rutile germanium(IV) oxide, Ge-site vanadium, charge -1, spin 1, about D2h symmetry, nucleus: Ge with 6 O at 1.84 to 1.93 Å, 2.87 Å from the atom with the most spin, mean of 2 alike; PBEsol on HSE06 geometries (remark: the isotropic part lacks core polarization); isotropic ⁷³Ge hyperfine constant: -22.1 MHz; ⁷³Ge dipolar hyperfine constant T (A∥ = a_iso + 2T): -0.14 MHz
diamond-cubic germanium (Fd-3m), As–vacancy pair (E center) (As(Ge)–V(Ge)), at the measured lattice, charge 0, spin 1/2, about Cs symmetry, nucleus: Ge with 4 Ge at 2.44 to 2.48 Å, 2.48 Å from the atom with the most spin, mean of 2 alike; PBEsol on HSE06 geometries (remark: probably depends on the cell's size; sensitive to the k-mesh; rough, as it's sensitive to the k-mesh; the isotropic part lacks core polarization); isotropic ⁷³Ge hyperfine constant: -7.93 MHz; ⁷³Ge dipolar hyperfine constant T (A∥ = a_iso + 2T): -1.83 MHz
zinc-blende SiGe (F-43m), Cd on Si's site, an ordered alloy, charge -1, spin 1/2, about Cs symmetry, nucleus: Ge with 3 Si at 2.36 to 2.39 Å and 1 Cd at 2.52 Å, 4.14 Å from the atom with the most spin, mean of 2 alike; PBEsol on HSE06 geometries (remark: sensitive to the k-mesh; the isotropic part lacks core polarization); isotropic ⁷³Ge hyperfine constant: -2.83 MHz; ⁷³Ge dipolar hyperfine constant T (A∥ = a_iso + 2T): -1.79 MHz